Calculated properties

[LAK on r2SCAN geometries] amorphous mixed oxide of indium, gallium and zinc in the atomic proportions 2:1:2, In atom (bonded to 5 O; 2.71 Å from the defect) at interstitial H (charge +1; as a hydroxyl; nearest metals In at 2.6 Å, In at 2.7 Å, Ga at 2.7 Å, In at 2.8 Å and In at 3.0 Å) (remark: such values missed their lab check, which had only other elements; a learned potential made the glass; the sign means little, as η is near 1): quadrupole coupling C_Q of ¹¹⁵In = 161 MHz
[r²SCAN] amorphous In-Ga oxide (In:Ga = 2:1), In atom (bonded to 6 O; 3.78 Å from the defect) at an O vacancy holding one H (charge -1; as H on metal; the missing O was bonded to 1 In and 2 Ga; nearest metals Ga at 1.7 Å, Ga at 1.9 Å, In at 1.9 Å, In at 3.2 Å and In at 3.3 Å) (remark: such values missed their lab check, which had only other elements; a learned potential made the glass; it may ionize in a larger cell; metals trap two of the electrons, and in HSE06 such forms are almost never as stable as charge +1): quadrupole coupling C_Q of ¹¹⁵In = -221 MHz, field-gradient asymmetry η = 0.50
[HSE06 on r2SCAN geometries] amorphous In-Ga-Zn oxide (In:Ga:Zn = 2:1:1), In atom (bonded to 6 O; 3.60 Å from the defect) at an O vacancy (charge +2; the missing O was bonded to 1 In and 2 Ga; nearest metals Ga at 1.7 Å, Ga at 2.2 Å, In at 2.3 Å, Zn at 3.1 Å and In at 3.3 Å) (remark: such values missed their lab check, which had only other elements; a learned potential made the glass; includes a lasting rearrangement of the glass): quadrupole coupling C_Q of ¹¹⁵In = -180 MHz
[r²SCAN] amorphous In-Ga-Zn oxide (In:Ga:Zn = 2:3:1), In atom (bonded to 5 O; 3.16 Å from the defect) at an O vacancy holding one H (charge +1; as H on metal; the missing O was bonded to 1 In, 1 Ga and 1 Zn; nearest metals In at 1.7 Å, Zn at 2.1 Å, Ga at 2.4 Å, In at 3.2 Å and In at 3.4 Å) (remark: such values missed their lab check, which had only other elements; a learned potential made the glass; includes a lasting rearrangement of the glass; the sign means little, as η is near 1): quadrupole coupling C_Q of ¹¹⁵In = -141 MHz, field-gradient asymmetry η = 0.93
[r²SCAN] a-InGaO (In:Ga = 1:1), In atom (bonded to 6 O at 2.06 to 2.42 Å), quenched structure 5, no defects (remark: such values missed their lab check, which had only other elements; a learned potential made the glass): quadrupole coupling C_Q of ¹¹⁵In = -96 MHz, field-gradient asymmetry η = 0.83
[r²SCAN] amorphous mixed oxide of indium, gallium and zinc in the atomic proportions 1:2:1, In atom (bonded to 5 O; 3.29 Å from the defect) at an O vacancy holding one H (charge +1; as H on metal; the missing O was bonded to 1 In and 2 Ga; nearest metals Ga at 1.8 Å, Ga at 2.2 Å, In at 3.3 Å, In at 3.4 Å and Ga at 3.5 Å) (remark: such values missed their lab check, which had only other elements; a learned potential made the glass): quadrupole coupling C_Q of ¹¹⁵In = 292 MHz, field-gradient asymmetry η = 0.43
[r²SCAN] a-InZnO (In:Zn = 2:1), In atom (bonded to 5 O; 3.81 Å from the defect) at interstitial H (charge -1; as H on metal; nearest metals Zn at 1.6 Å, Zn at 1.8 Å, Zn at 2.9 Å, In at 2.9 Å and In at 3.1 Å) (remark: such values missed their lab check, which had only other elements; a learned potential made the glass; usually not the lowest form at this charge): quadrupole coupling C_Q of ¹¹⁵In = -249 MHz, field-gradient asymmetry η = 0.27
[HSE06 on r2SCAN geometries] In2O3 in the amorphous state, In atom (bonded to 5 O; to 6 O without the defect; 3.93 Å from the defect) at an O vacancy (charge +2; the missing O was bonded to 4 In; nearest metals In at 2.1 Å, In at 2.3 Å, In at 2.6 Å, In at 2.7 Å and In at 3.3 Å) (remark: such values missed their lab check, which had only other elements; a learned potential made the glass): quadrupole coupling C_Q of ¹¹⁵In = 254 MHz
[HSE06 on r2SCAN geometries] a-InZnO (In:Zn = 1:1), In atom (bonded to 5 O at 2.03 to 2.18 Å), quenched structure 5, no defects (remark: such values missed their lab check, which had only other elements; a learned potential made the glass): quadrupole coupling C_Q of ¹¹⁵In = -166 MHz
[LAK on r2SCAN geometries] amorphous In-Ga-Zn oxide (In:Ga:Zn = 4:1:1), In atom (bonded to 6 O; to 5 O without the defect; 3.92 Å from the defect) at an O vacancy holding one H (charge -1; as H on metal; the missing O was bonded to 4 In; nearest metals In at 1.6 Å, In at 2.0 Å, In at 2.3 Å, In at 2.7 Å and In at 3.8 Å) (remark: such values missed their lab check, which had only other elements; a learned potential made the glass; it may ionize in a larger cell; metals trap two of the electrons, and in HSE06 such forms are almost never as stable as charge +1): quadrupole coupling C_Q of ¹¹⁵In = -226 MHz
[HSE06 on r2SCAN geometries] amorphous In-Ga-Zn oxide (In:Ga:Zn = 3:2:1), In atom (bonded to 6 O; 3.51 Å from the defect) at an O vacancy holding two H (charge +2; as one H on metal and a hydroxyl; the missing O was bonded to 2 In and 2 Ga; nearest metals Ga at 1.7 Å, In at 2.3 Å, In at 2.4 Å, Ga at 2.6 Å and In at 3.5 Å) (remark: such values missed their lab check, which had only other elements; a learned potential made the glass): quadrupole coupling C_Q of ¹¹⁵In = 166 MHz
[r²SCAN] amorphous In-Ga-Zn oxide (In:Ga:Zn = 3:1:1), In atom (bonded to 6 O at 2.12 to 2.31 Å), defect-free, quenched sample 5 (remark: such values missed their lab check, which had only other elements; a learned potential made the glass): quadrupole coupling C_Q of ¹¹⁵In = 172 MHz, field-gradient asymmetry η = 0.57